DFT results

## diopside (calcium magnesium disilicate)
G0W0 from r2SCAN results
computed direct–fundamental quasiparticle gap difference (G₀W₀, electron–hole interaction neglected): 0.00 eV

## β-gallium monoselenide (P63/mmc, hexagonal)
G0W0 from r2SCAN results
computed direct–fundamental quasiparticle gap difference (G₀W₀, electron–hole interaction neglected): 0.00 eV

## geikielite (magnesium titanium trioxide)
G0W0 from r2SCAN results
computed direct–fundamental quasiparticle gap difference (G₀W₀, electron–hole interaction neglected): 0.02 eV

## AlSbO3 (R3m, rhombohedral)
G0W0 from r2SCAN results
computed direct–fundamental quasiparticle gap difference (G₀W₀, electron–hole interaction neglected): 0.00 eV

## Sc4Ti3O12 (P-1)
G0W0 from r2SCAN results
computed direct–fundamental quasiparticle gap difference (G₀W₀, electron–hole interaction neglected): 0.04 eV

## spinel zinc indate (Fd-3m, cubic)
G0W0 from r2SCAN results
computed direct–fundamental quasiparticle gap difference (G₀W₀, electron–hole interaction neglected): 0.04 eV

## palladium thiophosphate (Pd3P2S8) (P-3m1, trigonal)
G0W0 from r2SCAN results
computed direct–fundamental quasiparticle gap difference (G₀W₀, electron–hole interaction neglected): 0.10 eV

## Li2NiO3 (C2/m, monoclinic)
G0W0 from r2SCAN results
computed direct–fundamental quasiparticle gap difference (G₀W₀, electron–hole interaction neglected): 0.17 eV

## monoclinic Sr2ScSbO6
G0W0 from r2SCAN results
computed direct–fundamental quasiparticle gap difference (G₀W₀, electron–hole interaction neglected): 0.00 eV

## ilmenite-type magnesium metagermanate (R-3, rhombohedral)
G0W0 from r2SCAN results
computed direct–fundamental quasiparticle gap difference (G₀W₀, electron–hole interaction neglected): 0.14 eV

## K2UTeO7 (P21/c)
G0W0 from r2SCAN results
computed direct–fundamental quasiparticle gap difference (G₀W₀, electron–hole interaction neglected): 0.08 eV

## ReO2F3 (Cmce)
G0W0 from r2SCAN results
computed direct–fundamental quasiparticle gap difference (G₀W₀, electron–hole interaction neglected): 0.00 eV

## monoclinic hafnium fluoride
G0W0 from r2SCAN results
computed direct–fundamental quasiparticle gap difference (G₀W₀, electron–hole interaction neglected): 0.11 eV

## Ca4ZnO5 (I4, tetragonal)
G0W0 from r2SCAN results
computed direct–fundamental quasiparticle gap difference (G₀W₀, electron–hole interaction neglected): 0.08 eV

## DySCl (P21/c, monoclinic)
G0W0 from r2SCAN results
remark: 4f levels left out
computed direct–fundamental quasiparticle gap difference (G₀W₀, electron–hole interaction neglected): 0.08 eV

## magnesium zirconium trioxide (MgZrO3) (R-3, rhombohedral)
G0W0 from r2SCAN results
computed direct–fundamental quasiparticle gap difference (G₀W₀, electron–hole interaction neglected): 0.01 eV

## rock-salt BaO (Fm-3m)
G0W0 from r2SCAN results
computed direct–fundamental quasiparticle gap difference (G₀W₀, electron–hole interaction neglected): 0.00 eV

## TlGe3SbTe5 (R3m, rhombohedral)
G0W0 from r2SCAN results
computed direct–fundamental quasiparticle gap difference (G₀W₀, electron–hole interaction neglected): 0.12 eV

## BaBe(PO4)F (Cc, monoclinic)
G0W0 from r2SCAN results
computed direct–fundamental quasiparticle gap difference (G₀W₀, electron–hole interaction neglected): 0.24 eV

## AgInS2 (Pna21)
G0W0 from r2SCAN results
computed direct–fundamental quasiparticle gap difference (G₀W₀, electron–hole interaction neglected): 0.00 eV

## Li6Zr2O7 (C2/c)
G0W0 from r2SCAN results
computed direct–fundamental quasiparticle gap difference (G₀W₀, electron–hole interaction neglected): 0.05 eV

## TiSnO4 (P-421m)
G0W0 from r2SCAN results
computed direct–fundamental quasiparticle gap difference (G₀W₀, electron–hole interaction neglected): 0.00 eV

## CaWO4 (I41/a)
G0W0 from r2SCAN results
computed direct–fundamental quasiparticle gap difference (G₀W₀, electron–hole interaction neglected): 0.00 eV

## Ba2NF (R-3m, rhombohedral)
G0W0 from r2SCAN results
computed direct–fundamental quasiparticle gap difference (G₀W₀, electron–hole interaction neglected): 0.00 eV

## RbZn4P3 (P4/mmm, tetragonal)
G0W0 from r2SCAN results
computed direct–fundamental quasiparticle gap difference (G₀W₀, electron–hole interaction neglected): 0.00 eV

## layered perovskite KLaTiO4
G0W0 from r2SCAN results
computed direct–fundamental quasiparticle gap difference (G₀W₀, electron–hole interaction neglected): 0.13 eV

## monoclinic indium digermanate
G0W0 from r2SCAN results
computed direct–fundamental quasiparticle gap difference (G₀W₀, electron–hole interaction neglected): 0.00 eV

## zinc borate phosphate (Zn3(BO3)(PO4)) (Pna21, orthorhombic)
G0W0 from r2SCAN results
computed direct–fundamental quasiparticle gap difference (G₀W₀, electron–hole interaction neglected): 0.21 eV

## monoclinic ZrO2 (P21/c)
G0W0 from r2SCAN results
computed direct–fundamental quasiparticle gap difference (G₀W₀, electron–hole interaction neglected): 0.05 eV

## monoclinic strontium monoaluminate
G0W0 from r2SCAN results
computed direct–fundamental quasiparticle gap difference (G₀W₀, electron–hole interaction neglected): 0.08 eV

## Cs2Ag2ZrTe4 (C222, orthorhombic)
G0W0 from r2SCAN results
computed direct–fundamental quasiparticle gap difference (G₀W₀, electron–hole interaction neglected): 0.36 eV

## iodyl disulfate (S2I2O11) (P21/c, monoclinic)
G0W0 from r2SCAN results
computed direct–fundamental quasiparticle gap difference (G₀W₀, electron–hole interaction neglected): 0.02 eV